At the HSE06 level, AgZnAlSe3 (Cm) shows a volume of 24.3 Å³ per atom.

According to r2SCAN+SOC, TaMo5 (P2/m) has a density of states within about 0.2 eV of the Fermi level of 0.469 states/eV per atom.

According to PET-OMat-S (machine-learned potential), TaFePtPd (No. 119) has an elastic constant C44 of 123.7 GPa, a Poisson's ratio (Hill average) of 0.255, a longitudinal speed of sound in a polycrystal of 4.083 km/s, a transverse speed of sound in a polycrystal of 2.343 km/s and an elastic Debye temperature of 314.6 K.

According to PET-OMAD-S (machine-learned potential), Y₃NO₃ (No. 166) (remark: without LO-TO splitting) has a highest zone-center phonon frequency of 653 cm⁻¹.